Simulation summary

| Compound | Space group | System | Method | Remark | Result |
|---|---|---|---|---|---|
| ZrSn3S7Se | #6 | neutral sulfur monovacancy (VS) (site 3 of 7), supercell size: 36 atoms | r2SCAN meta-GGA | - | theoretical widest band gap in the vicinity of the Fermi level 0.764 eV; theoretical E_gap (HOMO-LUMO) 0.764 eV |
| Rb2PtC4N4 | #74 | - | B1WC | - | theoretical widest band gap in the vicinity of the Fermi level 3.357 eV; theoretical E_gap (HOMO-LUMO) 3.357 eV |
| Y8C4Bi | C2/m | (110) surface, 10.4 Å film | HSE06 hybrid DFT | - | WF 2.67 eV |
| A15 Nb3Ge | - | niobium-site arsenic (AsNb), 1 out of 24 | r2SCAN meta-GGA | - | DOS near E_F (about ±0.4 eV) 0.799 states/eV per atom |
| MoCuRu3Ni3 | #25 | - | GGA-PBEsol | - | atomic volume 12.4 A^3/atom |
| Pb4SSe2Te | C2/m | (001) surface, 14.2 Å film | PET-MAD-S 1.6 (machine-learned potential) | - | E_surf 0.37 J/m2 |
| In7N3P3As | #8 | indium-site silicon (SiIn) (site 1 of 7), 7.14% Si substitution | r2SCAN+SOC | - | DOS near E_F (about ±0.4 eV) 0.109 states/eV per atom |
| CsGaSe2 | #5 | selenium-site arsenic (AsSe) (6-fold site), 1 out of 16 | DD-r2SCANH | doubtful | theoretical widest band gap in the vicinity of the Fermi level 2.702 eV |
| PbZnTe2 | #160 | ultrathin sheet, 3L | N12 | - | theoretical E_g 0.79 eV |
| ordered ReS0.5Se0.5Te | #2 | - | optB88-vdW | - | average electron effective mass 1.43 m₀ |
| Pb8Te | I4/mmm | (001) surface, 10.0 Å film | DFT-LDA | - | WF 4.15 eV |
| MnFe6Pt2Ni | P4mm | Cr substituting for Fe (next to 8 Fe and 4 Ni), 4.17% Cr | GGA-PBEsol | doubtful | DOS near E_F (about ±0.4 eV) 1.071 states/eV per atom; near-E_F spin polarization -24.48 %; net spin magnetization integrated over the cell 55.64 μ_B; maximum local spin moment 2.889 μ_B |
| NbPt3(100) surface | #59 | 9.1 Å thick film | r2SCAN meta-GGA | - | WF 5.04 eV |
| InBi | P-6m2 | (11-20) surface, 5.1 Å film | r2SCAN meta-GGA | - | mean nearest-neighbour (NN) spacing 3.259 Å; film thickness (nucleus to nucleus) 3.753 Å; separation of the closest pair of atoms 3.009 Å |
| MgSiPAs(010) surface | #9 | 8.3 Å thick film | SCAN | doubtful: it includes the strain energy of another functional's geometry | E_surf 0.85 J/m2 |
| Zn3Ga3Al | #148 | neutral aluminum monovacancy (VAl), supercell size: 28 atoms | HSE12 | - | DOS near E_F (about ±0.4 eV) 0.252 states/eV per atom |
| ordered InTe0.375Se0.5S0.125 | #156 | selenium-site phosphorus (PSe) (site 3 of 4), 1 out of 12 | SCAN+rVV10 | doubtful: it includes the strain energy of another functional's geometry | substitution energy E_sub 1.65 eV |
| La2ScFeO6 | #2 | neutral interstitial lithium (Li(i)), supercell size: 30 atoms | TASK | not the ground state | net spin magnetization integrated over the cell 14 μ_B; maximum local spin moment 4.151 μ_B |
| PtZn4Ag4 | #8 | - | DFT-LDA | doubtful: it includes the strain energy of another functional's geometry | formation energy from the elements -0.11 eV atom⁻¹ |
| TiWPt2Si4 | #123 | neutral platinum monovacancy (VPt) (next to 2 Pt, 8 Si and 4 W), pure-element reservoirs, 32-atom supercell | r2SCAN meta-GGA | - | defect formation enthalpy ΔH_f 1.66 eV |
| Sr3Cu2Ga7 | #12 | - | PET-OMAD-S (machine-learned potential) | - | G_Hill 38.55 GPa; E_Hill 94.11 GPa; Poisson's ratio (Voigt–Reuss–Hill average) 0.221; v_L (polycrystal) 4.168 km s⁻¹; transverse wave speed c_T in a polycrystalline solid 2.496 km s⁻¹; Θ_D (elastic) 304.8 K |
| Sr4Ni4Sb3AsN2 | #1 | - | r2SCAN meta-GGA | - | formation energy from the elements -0.69 eV atom⁻¹ |
| InGa5AlSb7 | #8 | neutral aluminum self-interstitial (Al(i)), pure-element reservoirs, 28-atom supercell | r2SCAN+D4 | doubtful | defect formation enthalpy ΔH_f 2.46 eV |
| PbF3 | - | (001)-oriented slab, film thickness ~9 Å | DFT-LDA | - | E_vac − E_CBM 6.32 eV |
| HgPF6Br | #1 | ultrathin sheet, 2L | HSE12+SOC | doubtful | E_vac − E_CBM 9.79 eV |
| D022 NbPd3 | I4/mmm | - | vdW-DF3-opt1 | - | DOS near E_F (about ±0.4 eV) 0.518 states/eV per atom |
| Pt2PdGe4(11-20) surface | #166 | 6.0 Å thick film | HSE06 hybrid DFT | - | DOS near E_F (about ±0.2 eV) 0.360 states/eV per atom |
| Ca5Ga2N4 | #14 | calcium-site magnesium (MgCa) (site 3 of 3), 1 out of 20 | r2SCAN meta-GGA | - | substitution energy E_sub 0.87 eV |
| PbFe2HfO6(010) surface | #31 | 11.1 Å thick film | HSE06 hybrid DFT | not the ground state | magnetization M 1.00 μ_B/atom |
| ordered Hg0.2Zn0.8S0.4Te0.6(010) surface | #8 | 4.1 Å thick film | r2SCAN meta-GGA | - | E_surf 0.22 J/m2 |
| Mn2ZrSe4 | P-1 | - | GGA-PBEsol | - | DOS near E_F (about ±0.4 eV) 0.609 states/eV per atom; near-E_F spin polarization 4.41 %; maximum local spin moment 3.490 μ_B |
| TiMnFe2Ir2Al2 | #115 | neutral titanium monovacancy (VTi), supercell size: 32 atoms | r2SCAN meta-GGA | doubtful | DOS near E_F (about ±0.4 eV) 0.531 states/eV per atom; near-E_F spin polarization -31.43 %; net spin magnetization integrated over the cell 33.66 μ_B; maximum local spin moment 3.642 μ_B |